DFT results

With HSE, we obtain for BaNb6ZnO9 (No. 8) (closely spaced dopants) a D(E) averaged from about 0.4 eV below to about 0.4 eV above E_F of 0.146 states/eV per atom.
Calculations on CuAgAl2Te4 (No. 82) with PBE0 yield an average volume per atom of 29 Å3/atom.
With r2SCAN+rVV10, we obtain for a neutral missing Ta atom (v_Ta) in TaCo7 (No. 225) (32 atoms per supercell) a D(E) averaged from about 0.4 eV below to about 0.4 eV above E_F of 0.768 states/eV per atom, a spin polarization near the Fermi level of -68.74 %, a total spin magnetic moment of the cell of 43.09 μB and a maximum local spin moment of 2.082 μB.
With r²SCAN, we obtain for MgAg2TiS4 (No. 82) a computed widest band gap in the vicinity of the Fermi level of 1.597 eV and a computed gap between the highest occupied and lowest unoccupied levels of 1.597 eV.
Calculations on U2O2Te (No. 139) with SevenNet-0 (machine-learned potential) yield a formation energy per atom of -2.3 eV per atom.
Calculations on the (100) surface of CaMgIn (Pnma) (7.7 Å film) with GGA-PBEsol yield a D(E) averaged from about 0.2 eV below to about 0.2 eV above E_F of 0.617 states/eV per atom.
With MS-PBEl, we obtain for a neutral S-on-Sn antisite (next to 3 S and 3 Se) in SnGeSSe3 (P3m1) (36-atom cell) a computed widest band gap in the vicinity of the Fermi level of 0.286 eV and a computed gap between the highest occupied and lowest unoccupied levels of 0.286 eV.
Calculations on an As atom occupying a N lattice site (As_N) in MgNi2AuN (No. 123) (16.7% As doping) with HSE yield a D(E) averaged from about 0.4 eV below to about 0.4 eV above E_F of 0.294 states/eV per atom.
With HSE, we obtain for CdSnBi2 (110) (No. 122) (film 7.1 angstroms in thickness) a computed E_g^dir of 0.608 eV.
With WC, we obtain for a neutral O vacancy (site 3 of 3) in KTaO3 (Cmmm) (30-atom cell) (remark: doubtful: the moment doesn't fit the electron count, so bands are partly filled on this k-mesh) a total spin magnetic moment of the cell of 1.058 μB and a maximum local spin moment of 0.294 μB.
Calculations on Sc3IrGa2Al3 (10-10) (No. 189) (film 23.0 angstroms in thickness) with GGA-PBEsol yield a D(E) averaged from about 0.2 eV below to about 0.2 eV above E_F of 0.519 states/eV per atom.
Calculations on a neutral missing Nb atom (Va_Nb) in Nb2VW (No. 123) (32-atom supercell, referenced to the pure elements) with BEEF-vdW (remark: not the ground state; doubtful: it includes the strain energy of another functional's geometry) yield a defect formation energy of 3.8 eV.
With GGA-PBEsol, we obtain for L12 MnPt3 (No. 221) a D(E) averaged from about 0.4 eV below to about 0.4 eV above E_F of 0.861 states/eV per atom, a spin polarization near the Fermi level of 38.51 % and a maximum local spin moment of 3.778 μB. In the lab, it shows an ordered moment of 3.6 μB (for Mn).
With GGA-PBEsol, we obtain for MnCu2Ge (No. 63) a net spin moment of 0.7 μB/atom. Experiment gives MnCu2Ge (tetragonal) a saturation moment per atom of 0.71 μB (printed as average moment per Mn atom).
With r2SCAN+SOC, we obtain for BaLaPd2Sb2 (11-20) (No. 164) (film 6.8 angstroms in thickness) a D(E) averaged from about 0.2 eV below to about 0.2 eV above E_F of 0.818 states/eV per atom.
Calculations on YSc4N5 (No. 87) with r²SCAN yield a hole effective mass m_h* harmonically averaged over directions of 0.357 m_0.
With r²SCAN, we obtain for CrMnSb2O8 (010) (No. 65) (film 9.9 angstroms in thickness) (remark: not the ground state) an EA of 6.1 eV.
Calculations on TaVFe4 (F-43m) with r²SCAN yield a length of lattice vector a of 6.778 angstrom.
Calculations on Sc3GeS2 (001) (No. 71) (film 11.2 angstroms in thickness) with r2SCAN+SOC yield a D(E) averaged from about 0.2 eV below to about 0.2 eV above E_F of 0.406 states/eV per atom.
With optB88-vdW, we obtain for Ba4PdAu (001) (No. 15) (film 6.4 angstroms in thickness) a workfunction of 1.3 eV.
With rVV10, we obtain for a 2D slab of CrGaSe3 (No. 36) (N = 2 layers) an ionization potential (IP) of 5.7 eV.
With PBEsol+SOC, we obtain for Fe2IrAl3 (110) (No. 123) (film 4.1 angstroms in thickness) a surface energy per unit area of 2.1 J m⁻².
With MS0, we obtain for VFe2Pd6 (010) (No. 69) (film 11.2 angstroms in thickness) (remark: doubtful: it includes the strain energy of another functional's geometry) a surface energy per unit area of 1.4 J m⁻².
With TASK, we obtain for a neutral Te interstitial (Te_i) in Y6RhTe2 (No. 157) (27 atoms per supercell) a D(E) averaged from about 0.4 eV below to about 0.4 eV above E_F of 0.639 states/eV per atom.